Calculated properties

According to r²SCAN, TiNb2Sb [Ama2] has a minimum Ti–Nb interatomic distance of 2.62 Å, a distance between nearest niobium atoms of 2.63 Å and a minimum Ti–Sb interatomic distance of 2.92 Å.